Simulation summary

Formula; Case; Method; Remark; Result
surface decomposition of HCO* to CH* + O* on the Al termination of Al3Ta(110); -; r²SCAN+rVV10//rev-vdW-DF2; the same calculation in rev-vdW-DF2 missed its lab check; activation energy from the adsorbed reactant 0.10 eV
CF2 adsorbed on hydroxylated wurtzite ZnO(10-10), with 3.0 terminal OH, 3.0 bridging OH and 3.0 H2O per nm²; coverage 0.75 per nm², intact; ωB97M-V//r²SCAN+rVV10; "not checked against measurements; at best metastable, as a reacted form is lower in r2SCAN+rVV10; a bond of the surface opens"; adsorption energy, negative when adsorption is favourable -1.75 eV
hydrolysis of the Si–N bond in the silicon nitride cluster model Si(OH)3-NH2 by water in aqueous solution; microsolvated by 6 additional waters, in pure water, associative channel; ωB97M-V/SMD//B3LYP-D4; this method missed its lab check; "E_elec(RC) rel. to isolated reactants -56.3 kJ/mol; ΔE‡_el (separated reactants → TS1, Si-O bond formation) -24.9 kJ/mol; Eel(INT1, adduct) − Eel(separated reactants) -28.6 kJ/mol; ΔE(TS2, H transfer) relative to separated reactants -22.0 kJ/mol; electronic energy of the second intermediate (adduct) relative to the isolated reactants -18.3 kJ/mol; E(TS3) − E(separated reactants) for the step with 2 H transfers -14.6 kJ/mol"
CCHCHC(ads) → CCHCC(ads) + H(ads) on the W(110) surface; -; harmonic transition-state theory on r²SCAN+rVV10//rev-vdW-DF2; the same calculation in rev-vdW-DF2 missed its lab check on barriers; "log₁₀ of the forward rate constant kf (s⁻¹) at 200 °C 3.1; log₁₀ of the forward rate constant kf (s⁻¹) at 300 °C 4.8; log₁₀ of the forward rate constant kf (s⁻¹) at 400 °C 6.0; common logarithm of the rate constant of the back reaction in s⁻¹ per site, at 300 °C and unit coverages 2.8"
reaction 2/3 Ru3(CO)12(g) + 3/2 Si2H6(g) → Ru2Si3(s) + 8 CO(g) + 9/2 H2(g); -; rev-vdW-DF2; this method missed its lab check, putting depositions too far uphill; "reaction energy (electronic) 2.62 eV; Gibbs free energy of reaction at 200 °C and 1 bar partial pressure of each gas -4.44 eV; Gibbs free energy of reaction at 300 °C and 1 bar partial pressure of each gas -5.77 eV; Gibbs free energy of reaction at 400 °C and 1 bar partial pressure of each gas -7.09 eV"
isolated neutral N–Kr atom pair; lowest-energy electronic state found; scalar-relativistic r²SCAN; -; "energy of the HOMO with the atoms 0.125 Å apart -3.82 eV; energy of the HOMO with the atoms 0.15 Å apart -3.78 eV; energy of the HOMO with the atoms 0.2 Å apart -3.68 eV; energy of the HOMO with the atoms 0.25 Å apart -3.54 eV; energy of the HOMO with the atoms 0.3 Å apart -3.54 eV; energy of the HOMO with the atoms 0.35 Å apart -4.09 eV"
HfO2, polar orthorhombic phase (Pca21); (001) thin film under +3% biaxial strain; r²SCAN+rVV10; -; "average transverse effective charge Z*T of Hf 5.20 e; average transverse effective charge Z*T of O -2.60 e"
superlattice of alternating rutile TiO2 and ZrO2 layers in the (001) orientation; 3 and 1 cation planes in turn, stress-free, space group Imma; r²SCAN+rVV10; not checked against measurements; "relative contribution of O orbitals to the VB edge 0.99; proportion of the conduction band edge derived from titanium states 0.93"
gas-phase reaction SiBr4 + H2S → SiBr3(SH) + HBr; -; CCSD(T)//PBE0-D3(BJ); "not checked against measurements; the barrier from the reactants' complex may be much higher"; one-step enthalpic barrier at 298 K, measured from the isolated reactants 152.9 kJ/mol
amorphous SiO2 with 4.1 OH per 100 Å² of surface; "reaction O-H* + Ru(EtCp)2 → O-Ru(EtCp)* + EtCpH (Ru(EtCp)2 = bis(ethylcyclopentadienyl)ruthenium) at a full inhibitor layer of 1,3-diisopropylimidazol-2-ylidene (bound by IiPr + H* → C9H17N2*; 0.7 per nm²), in-plane cell area 1.45 nm²"; r²SCAN+rVV10; "one patch of a glass that a learned potential made; the slab has a lower form"; "length of the reacting H–C bond in the transition-state structure 1.33 Å; length of the reacting Ru–O bond in the transition-state structure 2.13 Å; length of the reacting O–H bond in the transition-state structure 1.25 Å; reacting Ru-C distance at the transition state, shortest of 5 2.27 Å; reacting ruthenium–carbon distance at the transition state, longest of 5 3.10 Å"
gas-phase protolysis TiCpCl3 + HCOOH → Ti(HCOO)CpCl2 + HCl; -; transition-state theory with Eckart tunneling on PW6B95-D3(BJ)//ωB97X-D3(BJ); the same calculation in ωB97M-V missed its lab check on rates; "log10 k_HPL at 100 °C (k in cm³/molecule/s) -19.9; log10 k_HPL at 200 °C (k in cm³/molecule/s) -19.0; log10 k_HPL at 300 °C (k in cm³/molecule/s) -18.5; log10 k_HPL at 400 °C (k in cm³/molecule/s) -18.0"
β-Si3N4; O interstitial complexed with the O interstitial, charge -1, spin 1/2, about C1 symmetry, nucleus: N with 1 N at 1.36 Å and 2 Si at 1.71 to 2.14 Å, part of the defect and with the most spin; r²SCAN on HSE06 geometries; in a test radical the isotropic part was over 25% off the all-electron value; "¹⁴N Fermi contact hyperfine constant 64.4 MHz; dipolar hyperfine coupling T of ¹⁴N (A∥ = A_iso + 2T) 38.3 MHz"
O vacancy near the interface of a SiO2 layer on top of Si3N4; 0.2 Å from interface 2 in a-SiO2, coordinated by 2 Si; hybrid DFT (HSE06); "one site in one model; the defect moves or rebonds away from this site; this method missed its lab check"; "(+2/0) charge transition level above the a-Si3N4 VBM 0.23 eV; conduction band minimum of amorphous Si3N4 minus the (+2/0) charge transition level 4.21 eV; (+2/0) charge transition level above the a-SiO2 VBM 2.56 eV; conduction band minimum of amorphous SiO2 minus the (+2/0) charge transition level 4.91 eV"
4H-SiC; substitutional La on the C site, 4H stacking, hexagonal C position, Q = -1, La relaxed off-centre, free-carrier scattering not included, orientation-averaged; PBEsol (partly with r²SCAN force constants) + T-matrix and Boltzmann transport; "the same calculation in r2SCAN missed its lab check on dopants that give free carriers; the defect's scattering is probably a little low; rough, as it's largely extrapolated to long waves; from a small supercell, whose images affect the defect strongly"; κph (T = 300 K, n_def = 1 × 10²¹ cm⁻³) 32.3 W/m·K
extra F atom at the dangling bond of a C atom bound to three Si atoms near the interface in model 3 of SiO2 on the (0001) and (000-1) faces of 4H-SiC; interface 2 (SiO2 on the carbon face, (000-1), of 4H-SiC), 0.9 Å into the 4H-SiC; hybrid DFT (HSE06); "one site in one model; a metastable level; a lower structure may be missing; a nearby site is lower; a lower state of another sort isn't counted; includes a wider rearrangement of the stack; this method missed its lab check"; (-1/-2) charge transition level above the VBM of 4H-SiC 2.55 eV
bare Si0.5Ge0.5(100), with buckled dimers (p(2×2)); reaction SiH3Me → SiH2Me* + H* (SiH3Me = methylsilane), 1.22 nm² cell; rev-vdW-DF2//r²SCAN+rVV10; "r2SCAN+rVV10 missed its lab check on barriers; a lower path may exist; one random arrangement of the alloy"; "energy barrier with respect to the adsorbed state 0.45 eV; energy of the transition state with respect to the separated reactants -0.04 eV"
the gas-phase dissociative ionization e⁻ + nacnac → CH3NC(CH3)CHC(CH3)N⁺ (rearranged) + CH3 + 2 e⁻; parent molecule: the neutral radical of the N,N'-dimethyl-2,4-pentanediiminato ligand; ωB97M-V//ωB97X-D3(BJ); not checked against measurements; reaction threshold energy from thermochemistry at 0 K 8.44 eV
aqueous cleavage of the Si-H bond of Si(OH)-H on an edge of a ten-atom cage cut from silicon and capped with H, as on a (100) face (a cluster model of silicon) by HF2⁻; explicit solvation by 3 further H2O, 1 mol dm⁻³ etchant, by an associative mechanism; r²SCAN-D4/SMD//B3LYP-D4; this method missed its lab check; "Gibbs free energy barrier at 25 °C (largest rise from the reactants or any preceding minimum) 59.2 kJ/mol; log10 of the per-bond transition state theory rate in s⁻¹ at 25 °C in 1 M etchant 2.4"
aqueous [Sb(SO4)(OH)(H2O)2]; "seesaw, singlet, ligand bound by 1 sulfuryl O; ligand, in any protonation state: sulfate"; ωB97M-V/SMD//B3LYP-D4 with no outer waters; -; "Wiberg bond order from Sb to the ligand's sulfuryl O 0.50; Wiberg bond order of the Sb–hydroxide bond 0.80; Sb–Ow Wiberg bond index (min) 0.26; maximum antimony–water bond order (Wiberg) 0.43"
bare Mo(110); "reaction InMe3 → InMe2* + Me* (InMe3 = trimethylindium) at a full inhibitor layer of butanethiol (bound by BuSH → C4H9S* + ½ H2; 5.9 per nm²), less one molecule per cell,, 1.54 nm² cell"; r²SCAN+rVV10; "not checked against measurements; other bonds change too; the inhibitors move aside, over an unknown barrier"; reaction energy with the products still adsorbed, referenced to the separated reactants -1.44 eV
dangling bond of C3≡Si• type near the Al2O3/4H-SiC(0001) interface; 0.8 Å into the 4H-SiC from interface 1, the Si face, (0001), of 4H-SiC against Al2O3, total charge +1, reaction: Si-H + H in a bond of the channel → bare Si + H2; DFT (r2SCAN); "one path at one site in one model; an end point may not be fully relaxed; the path dips below its end; the same calculation in HSE06 missed its lab check"; energy of the final state relative to the neutral dangling bond alone, H2 in the gas and a hole at the valence edge of 4H-SiC -1.28 eV
wurtzite GaN; substitutional Mn on the Ga site complexed with a vacancy on the Ga sublattice, spin magnetic moments of 2 and 3 μB in charge states -1 and -2, respectively; HISS; "the spin is unsure; may be a broken-symmetry spin state; from an extrapolated curve; such barriers missed their lab check, and real ones can be far lower"; "classical electron-capture energy barrier from the crossing of the configuration-coordinate curves, initial charge -1 0.37 eV; classical h⁺ capture barrier (CCD curve crossing, q_initial = -2) 1.00 eV"
gas-phase dissociative attachment (e + InH(NH2)2 → NH2⁻ + InH(NH2)); -; r²SCAN-D4//ωB97X-D3(BJ); not checked against measurements; reaction threshold energy from thermochemistry at 0 K 2.39 eV
gaseous Bi(hmds)3; hmds: bis(trimethylsilyl)amido; PBE0-D3(BJ); -; "molecular dipole moment 1.74 D; E(HOMO) -6.33 eV; theoretical HOMO–LUMO gap 5.49 eV; E_ZPVE 1809.3 kJ/mol; standard entropy S° at 298 K 1101 J/(mol K); harmonic wavenumber of the strongest infrared band 871 cm^-1"
amorphous Ga-Zn-O with Ga:Zn = 5:1; "Ga atom (bonded to 5 O; 2.08 Å from the defect) at an O vacancy holding one H (charge -1; as H on metal; the missing O was bonded to 2 Ga and 2 Zn; nearest metals Ga at 1.4 Å, Ga at 1.7 Å, Ga at 2.1 Å, Ga at 3.0 Å and Ga at 3.6 Å)"; DFT (r2SCAN); "not checked against measurements; a learned potential made the glass; metals trap two of the electrons, and in HSE06 such forms are almost never as stable as charge +1; without the cell's charged background, about 0.2 eV higher per unit of positive charge; with the core hole its sign may differ"; "initial-state Ga 1s core-level binding energy shift relative to the Ga average in the defect-free film -0.17 eV; initial-state chemical shift of the Ga 1s XPS binding energy from the same atom's defect-free value -0.27 eV"
amorphous In-Zn-O with In:Zn = 1:1; "In atom (with a share of the trapped electrons; neighbours O at 2.10, 2.20, 2.27 and 2.43 Å; nearest metal Zn at 2.65 Å; 2.84 Å from the defect) at interstitial H (charge -1; as a hydroxyl; nearest metals Zn at 2.3 Å, In at 2.5 Å, In at 2.6 Å, In at 2.8 Å and In at 2.8 Å)"; DFT (r2SCAN); "such values missed their lab check, which had only other elements; a learned potential made the glass; metals trap two of the electrons, and in HSE06 such forms are almost never as stable as charge +1; includes a lasting rearrangement of the glass"; "C_Q (e²qQ/h) of ¹¹⁵In -361 MHz; electric field gradient asymmetry parameter 0.40"
a-InGaZnO (In:Ga:Zn = 5:1:3); "In atom (bonded to 6 O; 3.81 Å from the defect) at an O vacancy holding one H (charge -1; as H on metal; the missing O was bonded to 3 In and 1 Zn; nearest metals In at 1.7 Å, Zn at 2.1 Å, In at 2.5 Å, In at 2.6 Å and In at 3.4 Å)"; DFT (r2SCAN); "not checked against measurements; a learned potential made the glass; it may ionize in a larger cell; metals trap two of the electrons, and in HSE06 such forms are almost never as stable as charge +1; without the cell's charged background, about 0.2 eV higher per unit of positive charge; with the core hole its sign may differ"; "initial-state In 1s core-level binding energy shift relative to the In average in the defect-free film -0.12 eV; initial-state chemical shift of the In 1s XPS binding energy from the same atom's defect-free value -0.08 eV"
amorphous In-Ga-O with In:Ga = 1:2; "Ga atom (bonded to 4 O; 3.42 Å from the defect) at an O vacancy holding one H (charge -1; as H on metal; the missing O was bonded to 2 In and 1 Ga; nearest metals Ga at 1.5 Å, In at 2.0 Å, In at 2.4 Å, Ga at 3.0 Å and Ga at 3.4 Å)"; DFT (r2SCAN); "not checked against measurements; a learned potential made the glass; metals trap two of the electrons, and in HSE06 such forms are almost never as stable as charge +1; without the cell's charged background, about 0.2 eV higher per unit of positive charge; with the core hole its sign may differ"; "initial-state Ga 1s core-level binding energy shift relative to the Ga average in the defect-free film 0.20 eV; initial-state chemical shift of the Ga 1s XPS binding energy from the same atom's defect-free value -0.06 eV"
gas-phase dissociative electron attachment e⁻ + Hf(MeCp)Me(OMe) → Hf(MeCp)Me + OCH3⁻; -; ωB97M-V//ωB97X-D3(BJ); "not checked against measurements; spin-contaminated"; reaction threshold energy from thermochemistry at 0 K 3.70 eV
Σ5 (310) symmetric tilt boundary with [001] tilt axis in face-centered cubic gold; -; RPBE; not checked against measurements; separation work 1.02 J/m²
gas-phase dissociative ionization e⁻ + Sn(SiMe3)Cl3 → SnCl3⁺ + SiMe3 + 2 e⁻; -; r²SCAN-D4//ωB97X-D3(BJ); not checked against measurements; reaction threshold energy from thermochemistry at 0 K 11.67 eV
SiMe3(OH) adsorbed on bare CoSi2(111), ending in a Si-Co-Si trilayer; 0.91 intact molecules per nm²; r²SCAN+rVV10; -; "total Bader charge summed over the adsorbate atoms, net of nuclear charge -0.07 e; adsorbate-induced work function change -1.39 eV"